DFT results

Sc2AlN3 (Immm), -1.5% uniaxial strain along [001] by DFT-PBEsol (remark: without LO-TO splitting) -> ω_max(Γ) 637 cm^-1
ScBiO4 (C2/c, No. 15) by DFT-HSE06 (remark: without LO-TO splitting) -> ω_max(Γ) 677 cm^-1
InSnSb (P3m1), +1.5% uniaxial strain along [0001], other dimensions held by DFT-PBEsol (remark: without LO-TO splitting) -> ω_max(Γ) 122 cm^-1
MgZn3S3Se (Amm2, No. 38), (001)-plane biaxial strain: -3%, cell clamped out of plane by DFT-r2SCAN (remark: without LO-TO splitting) -> ω_max(Γ) 389 cm^-1